Calculated properties

Formula & System & Functional & Remark & Result \\
\hline
isolated system of one neutral hydrogen atom and one neutral barium atom & lowest state found, impact parameter b = 0, vs. E$_{cm}$ & scalar-relativistic PBE0 & not checked against measurements & minimum interatomic separation R$_{min}$ in a collision at 1000 eV 0.2157 angstrom; minimum interatomic separation R$_{min}$ in a collision at 3000 eV 0.115 angstrom \\
isolated system of one neutral zirconium atom and one neutral barium atom & lowest state found, impact parameter b = 0, vs. E$_{cm}$ & scalar-relativistic ωB97M-V & not checked against measurements & minimum interatomic separation R$_{min}$ in a collision at 1000 eV 0.709 angstrom; minimum interatomic separation R$_{min}$ in a collision at 3000 eV 0.507 angstrom \\
isolated system of one neutral sodium atom and one neutral phosphorus atom & lowest state found, impact parameter b = 0, vs. E$_{cm}$ & scalar-relativistic r2SCAN & not checked against measurements & minimum interatomic separation R$_{min}$ in a collision at 1 eV 1.933 angstrom; minimum interatomic separation R$_{min}$ in a collision at 3 eV 1.743 angstrom; minimum interatomic separation R$_{min}$ in a collision at 10 eV 1.408 angstrom; minimum interatomic separation R$_{min}$ in a collision at 30 eV 1.075 angstrom; minimum interatomic separation R$_{min}$ in a collision at 100 eV 0.794 angstrom; minimum interatomic separation R$_{min}$ in a collision at 300 eV 0.586 angstrom \\
an isolated pair of neutral Ga and W atoms & lowest electronic state found, head-on collision, by centre-of-mass energy & scalar-relativistic Hartree-Fock & not checked against measurements & minimum interatomic separation R$_{min}$ in a collision at 300 eV 0.884 angstrom; minimum interatomic separation R$_{min}$ in a collision at 1000 eV 0.660 angstrom; minimum interatomic separation R$_{min}$ in a collision at 3000 eV 0.4852 angstrom \\
isolated system of one neutral nitrogen atom and one neutral silicon atom & lowest state found, impact parameter b = 0, vs. E$_{cm}$ & scalar-relativistic CCSD(T) & not checked against measurements; the basis may hold a barely bound electron too tightly & minimum interatomic separation R$_{min}$ in a collision at 3000 eV 0.1747 angstrom \\
homonuclear pair of neutral silver atoms in isolation & lowest state found, impact parameter b = 0, vs. E$_{cm}$ & scalar-relativistic Hartree-Fock & not checked against measurements & minimum interatomic separation R$_{min}$ in a collision at 1 eV 2.167 angstrom; minimum interatomic separation R$_{min}$ in a collision at 3 eV 1.998 angstrom; minimum interatomic separation R$_{min}$ in a collision at 10 eV 1.758 angstrom; minimum interatomic separation R$_{min}$ in a collision at 30 eV 1.512 angstrom; minimum interatomic separation R$_{min}$ in a collision at 100 eV 1.216 angstrom; minimum interatomic separation R$_{min}$ in a collision at 300 eV 0.952 angstrom \\
isolated system of one neutral helium atom and one neutral krypton atom & lowest state found, impact parameter b = 0, vs. E$_{cm}$ & scalar-relativistic r2SCAN & this method missed its lab check on noble gases' repulsion below 80 eV & minimum interatomic separation R$_{min}$ in a collision at 1000 eV 0.2414 angstrom; minimum interatomic separation R$_{min}$ in a collision at 3000 eV 0.1377 angstrom \\
isolated system of one neutral aluminum atom and one neutral rubidium atom & lowest state found, impact parameter b = 0, vs. E$_{cm}$ & scalar-relativistic ωB97M-V & not checked against measurements & minimum interatomic separation R$_{min}$ in a collision at 1 eV 2.378 angstrom; minimum interatomic separation R$_{min}$ in a collision at 3 eV 2.068 angstrom; minimum interatomic separation R$_{min}$ in a collision at 10 eV 1.677 angstrom; minimum interatomic separation R$_{min}$ in a collision at 30 eV 1.353 angstrom; minimum interatomic separation R$_{min}$ in a collision at 100 eV 1.014 angstrom; minimum interatomic separation R$_{min}$ in a collision at 300 eV 0.729 angstrom \\